DFT results

r²SCAN gives Nowotny–Juza LiZnAs a bulk elastic modulus of 61 GPa.
r²SCAN gives PbThI$_{6}$ (P-31c) a mass density of 5.05 g/cm³, an energy relative to the most stable decomposition products of -16 meV/atom and a cohesion energy of 3.23 eV atom⁻¹.
r²SCAN predicts that YTiNb$_{2}$S$_{6}$ (P6$_{3}$22) has a heat of formation of -1.66 eV atom⁻¹.
r2SCAN+U gives BeCo2O4 (Pnma) a bulk elastic modulus of 252 GPa.
r2SCAN+rVV10 gives the (210) surface of Zr2SnN4 (Fd-3m) a surface energy of 1.88 J/m2.
r²SCAN predicts that the (11-21) face of RbZnP (P6$_{3}$/mmc) has a surface energy of 0.47 J/m2.
r²SCAN predicts that NaBC$_{6}$ (P-6) has a heat of formation of -0.07 eV atom⁻¹.
r²SCAN predicts that the (120) face of MnCo$_{4}$Al$_{5}$ (P4/m) has a vacuum work function of 4.40 eV.
PBEsol gives CsLi$_{2}$Au$_{4}$ (P4/mmm) a heat of formation of -0.34 eV atom⁻¹.
G0W0@r2SCAN, before the exciton gives H$_{2}$SiCO (P4/m) a theoretical E$_{g}$ (G0W0, no excitonic correction) of 7.16 eV.
r2SCAN+rVV10 gives Ga$_{5}$Al$_{3}$F$_{22}$ (P1) a theoretical E$_{g}$ of 4.99 eV.
rev-vdW-DF2 predicts that AlSeF7 (P-1) has a heat of formation of -2.59 eV atom⁻¹.
r2SCAN+U gives Ni$_{15}$VSi$_{8}$O$_{32}$ (Cm) a bulk elastic modulus of 218 GPa.
r²SCAN gives PdPbSi (P2$_{1}$3) a heat of formation of -0.08 eV atom⁻¹.
r²SCAN gives the (131) face of LaNiPb$_{3}$ (Cmmm) (without spin polarization) a surface energy of 0.60 J/m2.
r²SCAN predicts that Tb$_{5}$NiBi$_{2}$ (Pnma) has a mass density of 9.52 g/cm³ and a density of states at the Fermi level of 0.599 per eV per atom.